DFT results

Within GGA-PBEsol, randomly placed B atoms on N sites in cubic hafnium nitride (No. 225) (defect-to-lattice-site ratio 12.0:100, corresponding to 24% of the nitrogen positions) is found to have a typical B–B NN distance of 3.24 Å, a typical dNN(B→N) of 3.20 Å, a typical dNN(B→Hf) of 2.26 Å, a typical N–N NN distance of 3.16 Å, a typical dNN(N→Hf) of 2.25 Å and a typical Hf–Hf NN distance of 3.19 Å.